Calculated properties

At the HSE06 hybrid DFT level, Sb_Se in a sheet of Mg2SeI2 (1 out of 7) shows an ionization energy of 6.21 eV.
At the r2SCAN+D3(BJ) level, the (11-20) surface of Nb4C2SiGe in P-6m2 (6.4 Å film) shows a work function of 3.98 eV.
At the HLE16 level, a two-dimensional (2D) nanosheet of 16H polytype of cadmium diiodide in P6_3mc, hexagonal (1-layer slab) shows an electron affinity of 4.74 eV.
At the DFT-LDA level, neutral V_Ni (11-fold site) in TiNi5Si in P4/mmm, tetragonal (28-atom supercell, referenced to the pure elements) (remark: doubtful: it includes the strain energy of another functional's geometry) shows a formation energy of 2.18 eV.
At the GGA-PBEsol level, Se substituting for Cu in Cu2HgSnS4 in I-42m (1 in 8) shows a lattice constant c of 11.20 Å, a mean distance from the doped site to its 4 nearest neighbours of 2.616 Å and a change in volume per atom of 0.681 %.
According to r2SCAN+D3(BJ)-ATM+SOC, P_Se (next to 3 Sn) in SnPtS3Se in Cm, monoclinic (1 out of 6) (remark: doubtful: it includes the strain energy of another functional's geometry) has a substitution energy of 2.08 eV.
According to r2SCAN+SOC, a neutral Nb vacancy (site 1 of 2) in Ta2Nb4C3N3 in P-3m1 (48-atom cell, from the pure elements) (remark: doubtful: it includes the strain energy of another functional's geometry) has a formation energy of 2.64 eV.
According to HSE06 hybrid DFT, GaAl2As3 in Cm, monoclinic has a calculated band gap of 2.10 eV.
At the HSE06 hybrid DFT level, B_C (next to 3 Hf and 3 V) in Hf2VC3 in P-3m1, trigonal (1 out of 12) (remark: doubtful: it includes the strain energy of another functional's geometry) shows a substitution energy of 0.41 eV.
According to r2SCAN+SOC, the Li2TlAsS4(100) surface in I-42m, tetragonal (slab thickness = 6.6 Å) has an ionization energy of 6.19 eV.
According to GGA-PBEsol, La4PTe3 in C2/m has a lattice constant a of 7.602 Å, a lattice constant b of 4.378 Å, a lattice constant c of 15.13 Å, a density of 6.487 g/cm³, a mean distance to the nearest neighbour of 3.100 Å and a mean distance from P to its 6 nearest neighbours of 2.969 Å.
At the GGA-PBEsol level, Ni3Bi2Se2 in I2_13, cubic shows a density of states within about 0.4 eV of the Fermi level of 0.387 states/eV per atom.